Crystal & Space group & Method & Remark & Enthalpy of mixing ΔH$_{mix}$ from the C2/m end members Pb$_{3}$GeSe$_{4}$ and SnPb$_{3}$Se$_{4}$ [meV per atom] \\
\hline
monoclinic ordered Sn$_{0.5}$Ge$_{0.5}$Pb$_{3}$Se$_{4}$ & Cm & r2SCAN-L & doubtful: it includes the strain energy of another functional's geometry & 0.469 \\